AuAl$_3$As$_2$Se$_2$ in P-4m2, tetragonal; GGA-PBEsol; enthalpy of formation -0.42 eV atom⁻¹
N$_2$H$_8$AtCl in F-43m, cubic, at 1.5 gigapascals; r²SCAN; length of lattice vector a 8.185 Å; density 3.410 g cm⁻³; mean NN distance 1.278 Å; shortest H nearest-neighbour distance 1.031 Å; d$_{max}$ from H to its first coordination shell 1.031 Å; ΔV/V$_0$ -6.721 %
CaLaAuIn in F-43m, cubic; vdW-DF-cx; compression modulus 57 GPa
Co$_4$PdPt$_3$ in I4/mmm, tetragonal; PET-OMat-S (machine-learned potential) (remark: without LO-TO splitting); highest optical phonon frequency at Γ 238 1/cm
GeSiO4 in P2/c; r²SCAN; volume 8.4 A^3/atom
Li$_2$LaRhO$_4$ in P2/m, monoclinic; GGA-PBEsol; volume 11.4 A^3/atom
TiSi$_2$S$_6$ in P-31m, trigonal; HSE06; isotropic shear modulus μ (Hill approximation) 68.47 GPa; isotropic Young's modulus in the Voigt–Reuss–Hill (VRH) scheme 171.0 GPa; single-crystal elastic constant C11 212.9 GPa; single-crystal elastic constant C12 79.71 GPa; single-crystal elastic constant C13 69.40 GPa; single-crystal elastic constant C33 168.1 GPa
BaAu2Sn2 in I4/mmm; GGA-PBEsol; single-crystal elastic constant C33 88.79 GPa; single-crystal elastic constant C44 31.00 GPa; Poisson's ratio (Voigt–Reuss–Hill average) 0.349; polycrystalline P-wave velocity 3.161 km/s; shear sound speed (polycrystalline) 1.523 km/s; Debye temperature from elastic wave velocities 172.6 K
Ca2SrWO6 in C2/m; GGA-PBEsol; CBM effective mass 1.07 mₑ
Na$_3$YO$_3$ in Pm-3m, cubic, fixed Na$_3$LaO$_3$ cell; r2SCAN0; calculated E$_{gap}$ 3.85 eV
VFeP in P63/mmc; GGA-PBEsol (remark: without LO-TO splitting); highest optical phonon frequency at Γ 394 1/cm
LuCuO$_2$ in P6$_3$/mmc, hexagonal; PET-OMat-S+D3(BJ) (machine-learned potential); compression modulus 134 GPa
LiBC$_4$As$_4$ in P-43m, cubic; r2SCAN+D3(BJ)-ATM; lowest q = 0 optical phonon frequency ν$_{opt}$ (minus sign if imaginary) -25.41 1/cm; mean electronic dielectric constant ε$_∞$ 3.322; orientationally averaged refractive index in the long-wavelength limit 1.823; birefringence Δn (n$_e$ − n$_o$) 0.000
V$_6$GaSb in Pm-3, cubic; WC (remark: doubtful: it includes the strain energy of another functional's geometry); enthalpy of formation -0.17 eV atom⁻¹
Y$_4$Au$_3$Cd in P4/mmm, tetragonal, fixed Y$_4$Au$_3$Zn cell; HSE06; lowest q = 0 optical phonon frequency ν$_{opt}$ (minus sign if imaginary) 43.64 1/cm
CSi$_{11}$ in P3m1, trigonal; GGA-PBEsol; volume 18.4 A^3/atom
niobium disilicide in Cmcm, orthorhombic, (001) plane strained biaxially by +2.4%, remaining dimensions unchanged; r²SCAN (remark: without LO-TO splitting); highest optical phonon frequency at Γ 416 1/cm
Ga$_4$N$_3$P in Cm, monoclinic; r2SCAN+D3(BJ)-ATM; enthalpy of formation -0.41 eV atom⁻¹
Ge$_5$C$_3$ in Cm, monoclinic, -1% (001) biaxial strain; GGA-PBEsol; volume 14.2 A^3/atom
beryllium hydride in I-42d, tetragonal, uniaxial [100] strain of -1.2%; BEEF-vdW; strain energy E$_s$ 0.312 meV per atom; applied uniaxial stress (σ > 0 for tension) -0.606 GPa
hexagonal zinc sulfide, uniaxial [1-100] strain of -4.5%; mBJ; calculated E$_{gap}$ 3.66 eV [experimental value: unstrained ZnS (2H, P63mc): band gap 3.91 eV (2 K, gap at Gamma)]
TaMo$_4$ in R-3m, rhombohedral; MACE-MPA-0 (machine-learned potential) (remark: without LO-TO splitting); highest optical phonon frequency at Γ 234 1/cm
P$_2$SSe$_2$ in R-3m, rhombohedral, fixed As$_2$SSe$_2$ cell; LDA; density of states N(E) averaged over approximately E$_F$ ± 0.2 eV 0.103 states/eV per atom
Nb2W3Mo4 in P-3m1, -0.5% biaxial strain in the (0001) plane; HLE17; density of states N(E) averaged over approximately E$_F$ ± 0.2 eV 0.552 states/eV per atom
Ti$_2$VIr$_2$CuGa$_2$ in P-4m2, tetragonal; GGA-PBEsol; volume 13.9 A^3/atom
Cs$_2$PdTe$_2$ in Immm, orthorhombic; HSE06; volume 39.1 A^3/atom
ordered Mg$_{0.5}$Zn$_{0.5}$La in Fm-3m, cubic; GGA-PBEsol; single-crystal elastic constant C44 39.04 GPa; polarization-averaged intraband plasma energy 3.870 eV; (ρλ)_avg over directions 14.43 10⁻¹⁶ Ω m²; Poisson's ratio (Voigt–Reuss–Hill average) 0.272; polycrystalline P-wave velocity 3.638 km/s; shear sound speed (polycrystalline) 2.036 km/s
TeAsBr in P3m1, trigonal; AFQMC; E$_{coh}$ 2.485 eV atom⁻¹
Heusler TiCo$_2$Ga; r²SCAN (remark: without LO-TO splitting); highest optical phonon frequency at Γ 273 1/cm
SrLaAg2Ge2 in P-3m1; MS-PBEl; enthalpy of formation -0.59 eV atom⁻¹
YCu$_5$Te in P4/mmm, tetragonal; LDA; volume 16.4 A^3/atom
ordered MgGe$_{0.5}$Si$_{0.5}$P$_2$ in I-4, tetragonal; GGA-PBEsol; compression modulus 72 GPa